| Compound | Space group | Case | Theory | Work function Φ [eV] |
|---|---|---|---|---|
| NbAg₂ | P6/mmm, hexagonal | (213̄0) surface | r2SCAN | 4.73 |
| Li₂Nd₃In₄ | C2/m, monoclinic | (201̄) surface | r2SCAN | 2.51 |